DFT results

tetragonal NbWC2 (space group P4/mmm, tetragonal), (110) surface, 6.6 Å film by PET-MAD-S 1.6 (machine-learned potential) => surface energy 1.01 J/m2
tetragonal NbN (space group I41md, tetragonal), (110) surface, 7.1 Å film by PET-OMat-S (machine-learned potential) => surface energy 2.55 J/m2